Simulation summary

Task: estimate the PBEsol result for tetragonal Y4Ir3Au (space group P4/mmm).
Answer: V/N 20 Å³ per atom

Task: estimate the r2SCAN result for As incorporated on the Si sublattice (10-fold site) in orthorhombic MoSi2 (molybdenum disilicide) (space group Pnma) (1 in 16).
Answer: substitutional energy 0.6 eV

Task: estimate the r2SCAN+rVV10 result for Ca substituting for Mg (13-fold site) in Mg5Pd2Cu (space group Pbam) (1 in 20).
Answer: substitutional energy 0.5 eV

Task: estimate the r2SCAN+D3(BJ) result for Ta substituting for Mo (next to 4 S and 2 Se) in MoVS3Se (space group P1) (1 in 4).
Answer: a-axis length 3.225 angstrom, cell parameter along the b axis 5.604 angstrom, c-axis lattice parameter 12.68 angstrom, ⟨d⟩ from the doped site to its 6 NNs 2.467 angstrom and per-atom volume change ΔV/V0 2.058 %

Task: estimate the rVV10 result for Pt2SSe3 (space group P21/m).
Answer: V/N 21 Å³ per atom

Task: estimate the HSE12s result for a sheet of BiSbSeTe2.
Answer: calculated largest gap near EF 1.142 eV and calculated E_LUMO − E_HOMO 1.142 eV

Task: estimate the HSE06 result for I incorporated on the Se sublattice (5-fold site) in triclinic Pd3Se4 (space group P-1) (1 in 20).
Answer: electronic DOS in a window of about ±0.4 eV centered on the Fermi energy 0.379 states/eV per atom

Task: estimate the PBEsol result for the (100) surface of Ta5Co (space group C2/m) (9.6 Å film).
Answer: mean nearest-neighbour distance 2.650 angstrom, geometric slab thickness excluding atomic radii 7.656 angstrom and closest atom–atom distance 2.593 angstrom